Computed values

1. rhombohedral Cs2LiCoF6 (space group R-3m, #166): PBEsol maximum atom-resolved spin moment 2.972 μ_B
2. tetragonal LaIrSi3 (space group I4mm, #107), neutral V_Si center (5-fold site), 45-atom supercell, referenced to the pure elements: optB86b-vdW (remark: doubtful: it includes the strain energy of another functional's geometry) formation energy E_f 2.15 eV
3. tetragonal Nb5Te4 (001) (space group I4/m, #87), film thickness 3.6 Å: LDA E_vac − EF 4.06 eV
4. PbHfNP (space group R3m), sheet, 2 layers: PBE+D3(BJ) density of states within about 0.2 eV of the Fermi energy 0.367 states/eV per atom
5. orthorhombic TiCoSi (010) (space group Pnma, #62), film thickness 5.5 Å: PBEsol E_vac − EF 4.55 eV
6. monoclinic ZrTi5N6 (space group C2/m, #12): PBE shortest interatomic contact 2.084 Å
7. orthorhombic Ga2AlAsNP (space group C2221, #20): PBE reciprocal of the direction-averaged inverse hole effective mass 0.656 m_e, alloy formation enthalpy from the I-4m2 parent compounds Ga2AlAs2P and Ga2AlN2P 46.72 meV/atom
8. orthorhombic HfZrO4 (100) (space group Pmmn, #59), film thickness 3.5 Å: PBE0@PBE calculated bandgap energy 6.24 eV
9. trigonal MoSeTe (space group P-3m1, #164), sheet, 4L: PBEsol ionization potential (IP) 4.95 eV
10. NbWS2Te2 (space group P-6m2): rev-vdW-DF2 C33 52.13 GPa, C44 15.10 GPa, VRH Poisson's ratio 0.353
11. hexagonal Ti2Ga (10-10) (space group P63/mmc, #194), film thickness 11.6 Å: PBEsol E_vac − EF 3.92 eV
12. TaNbS4 (space group P-6m2), neutral C interstitial, 24-atom cell: rVV10 (remark: doubtful) density of states within about 0.4 eV of the Fermi energy 0.536 states/eV per atom